According to GGA-PBEsol, Sc2Mn2Fe3CoC2 [No. 69] has a transverse sound velocity v_t of the polycrystalline aggregate of 3.926 km s⁻¹ and a Debye temperature from elastic constants of 586.6 K.
At the r²SCAN+SOC level, a C_{i}^0 center in Sr2NiCuAs2 [No. 187] (24-atom supercell) (remark: doubtful) shows a density of states N(E) averaged over approximately E_F ± 0.4 eV of 0.329 states/eV per atom.
According to DFT-LDA, a V_{Ca}^0 center (4-fold site) in Ca3TaN3 [No. 63] (28-atom simulation cell, with respect to the elemental phases) (remark: doubtful: it includes the strain energy of another functional's geometry) has a formation energy of 4.65 eV.
At the HSE level, Ru4Ta3NbC6 [No. 1] shows a density of states N(E) averaged over approximately E_F ± 0.4 eV of 0.269 states/eV per atom and a mixing energy relative to Ru2Ta2C3 and Ru2Nb2C3 in the C2/m structure of -0.466 meV per atom.